Computed values

Formula; Space group; Case; Method; Remark; Result; expt.
PbMgSSe; R3m; -; PET-OMat-S (machine-learned potential); -; volume 28.3 Å³/atom; -
SnSi5; P3m1; -; GFN1-xTB (tight binding); -; lowest optical phonon at the zone centre (negative if imaginary) 51.54 cm⁻¹; -
VRuSi; F-43m; -; PBE; -; volume 15.6 Å³/atom; -
ordered In0.5Ga0.25Al0.25P; P-4m2; (001) in-plane biaxial strain of +1%, no out-of-plane cell relaxation; GW (G0W0@PBE); -; calculated smallest direct gap 1.835 eV; -
HfZrS4; I-4m2; -; LDA; -; calculated smallest direct gap 0.556 eV; -
YScTaNbO8; P2; under uniaxial strain of -1.2% in the [001] direction; PBEsol; -; calculated smallest direct gap 3.885 eV; -
SbSe2; C2/c; -; HSE06@PBE; doubtful: the step to a band edge, which was taken from another method's bands, may not hold here; calculated band gap 0.62 eV; -
CaTl2Si2; P4mm; biaxial ε∥ = -0.5%, (110) plane; PBEsol; -; volume 28.3 Å³/atom; -
GaBAs2; R3m; +1% biaxial strain in the (10-10) plane; GW (G0W0@PBE); -; calculated smallest direct gap 0.752 eV; -
Ti2Sn3O10; Cmmm; -; CHGNet 0.3.0 (machine-learned potential); -; volume 11.8 Å³/atom; -
BaNi2P2; I4/mmm; biaxial ε∥ = +2%, (001) plane; r2SCAN; -; calculated band gap 0.00 eV; unstrained BaNi2P2 (122 type, I4/mmm): band gap 0 eV (a metal, no gap)
CdZnS2; P3m1; +1.2% biaxial strain in the (0001) plane; HSE06; -; calculated band gap 2.44 eV; -